DFT results

Compound, Case, Theory, Remark, ΔEB(P 2p) relative to P_Si (q = +1) [eV]
4H-SiC, "P(C)-F(C) associate, 4H polytype, charge 0, on the C site with 4 Si at 1.89 Å, atom: P with 4 Si at 2.15 to 2.27 Å, part of the defect", HSE06 ΔSCF on r2SCAN geometries, "such values missed their lab check, which had only other elements", -3.80